Q: What does r2SCAN give for a neutral gold antisite on the calcium site in Ca₃YAu₄ (Im3̄m) (32-atom supercell, elemental reference states)?
A: The formation enthalpy is 1.20 eV.

Task: estimate the HSE06 result for neutral nitrogen in an interstitial position in Y₃Rh₂ (R3̄) (30-atom supercell, elemental reference states) (remark: doubtful: it includes the strain energy of another functional's geometry).
Answer: formation enthalpy -2.83 eV

Task: estimate the LDA result for a neutral Al vacancy (next to 4 P) in Ga3Al3P4As2 (P-4m2) (24-atom cell, from the pure elements) (remark: doubtful: it includes the strain energy of another functional's geometry).
Answer: formation enthalpy 5.04 eV

Task: estimate the HSE06 result for a neutral hafnium antisite on the niobium site (site 1 of 3) in HfNb₃WC₅ (R3m) (40-atom supercell, elemental reference states) (remark: doubtful: it includes the strain energy of another functional's geometry).
Answer: formation enthalpy -1.15 eV

Q: What does r2SCAN give for a neutral F vacancy (site 3 of 3) in CsHPtF6 (C2) (36-atom cell, from the pure elements)?
A: The formation enthalpy is 2.56 eV.

Q: What does r2SCAN+SOC give for a neutral titanium antisite on the niobium site (site 2 of 3) in Zr₂TiNb₃N₆ (P3m1) (48-atom supercell, elemental reference states)?
A: The formation enthalpy is -0.82 eV.

Q: What does SCAN+rVV10 give for a neutral lead-site vacancy (next to 6 S) in Pb₄SnS₄Se (C2/m) (30-atom supercell, elemental reference states) (remark: doubtful: it includes the strain energy of another functional's geometry)?
A: The formation enthalpy is 1.83 eV.

Task: estimate the HSE06 result for a neutral tin-site vacancy in Ni₃InSn₂ (P6/mmm) (36-atom supercell, elemental reference states) (remark: doubtful: it includes the strain energy of another functional's geometry).
Answer: formation enthalpy 2.51 eV

Q: What does PET-OMat-S (machine-learned potential) give for a neutral Ga vacancy (site 7 of 8) in Ga4N3As (Pm) (32-atom cell, from the pure elements)?
A: The formation enthalpy is 1.28 eV.

Task: estimate the r2SCAN result for a neutral copper antisite on the scandium site (site 3 of 3) in Sc₅CuZn₄ (P4/mmm) (40-atom supercell, elemental reference states).
Answer: formation enthalpy 1.17 eV

Q: What does PET-OMat-S (machine-learned potential) give for a neutral arsenic-site vacancy (site 1 of 2) in In₈N₃As₅ (I4̄m2) (32-atom supercell, elemental reference states)?
A: The formation enthalpy is 1.12 eV.

Task: estimate the HSE06 result for a neutral calcium antisite on the iridium site in CaMg₄Ir (Pmma) (24-atom supercell, elemental reference states) (remark: doubtful: it includes the strain energy of another functional's geometry).
Answer: formation enthalpy 3.46 eV

Q: What does HSE06 give for a neutral cobalt antisite on the scandium site in ScCo₄Zn (F4̄3m) (24-atom supercell, elemental reference states) (remark: doubtful: it includes the strain energy of another functional's geometry)?
A: The formation enthalpy is 0.86 eV.

Q: What does r2SCAN give for a neutral indium-site vacancy (next to 2 As and 2 P) in In₂Ga₄PAs₅ (Cm) (36-atom supercell, elemental reference states)?
A: The formation enthalpy is 4.05 eV.

Task: estimate the SevenNet-l3i5 (machine-learned potential) result for a neutral copper antisite on the tellurium site (6-fold site) in CaLaCuTe₃ (Cmcm) (36-atom supercell, elemental reference states).
Answer: formation enthalpy 2.92 eV

Q: What does r2SCAN+SOC give for a neutral N interstitial in Ir (C2/m) (27-atom cell, from the pure elements) (remark: doubtful: it includes the strain energy of another functional's geometry)?
A: The formation enthalpy is 3.17 eV.

Task: estimate the rVV10 result for a neutral gallium-site vacancy (next to 1 Ga and 3 Se) in Ga₂SeS (R3̄m) (32-atom supercell, elemental reference states).
Answer: formation enthalpy 2.44 eV

Q: What does r2SCAN give for a neutral Si-on-In antisite in Nb4InSiC2 (P-6m2) (32-atom cell, from the pure elements)?
A: The formation enthalpy is 0.38 eV.

Q: What does PBEsol give for a neutral silicon-site vacancy in HfMoSi (Pnma) (24-atom supercell, elemental reference states)?
A: The formation enthalpy is 4.07 eV.

Q: What does PBEsol give for a neutral tellurium antisite on the zinc site in KLiZnTe₂ (I4̄m2) (25-atom supercell, elemental reference states)?
A: The formation enthalpy is 2.11 eV.

Q: What does r2SCAN give for a neutral silver-site vacancy in Hf₂ZrAgN (P4/mmm) (30-atom supercell, elemental reference states)?
A: The formation enthalpy is 2.90 eV.

Task: estimate the r2SCAN-L result for a neutral sulfur antisite on the niobium site (site 1 of 2) in Nb₆InS₈ (P3) (30-atom supercell, elemental reference states) (remark: doubtful: it includes the strain energy of another functional's geometry).
Answer: formation enthalpy 3.26 eV

Task: estimate the HSE06 result for neutral hydrogen in an interstitial position in Nb₂IrSi₂ (C2/m) (30-atom supercell, elemental reference states) (remark: doubtful: it includes the strain energy of another functional's geometry).
Answer: formation enthalpy 0.10 eV

Q: What does PBEsol give for a neutral nitrogen-site vacancy (next to 3 Cr and 3 Ti) in Ti₃Cr₂C₂N₃ (R3̄m) (40-atom supercell, elemental reference states) (remark: doubtful)?
A: The formation enthalpy is 1.01 eV.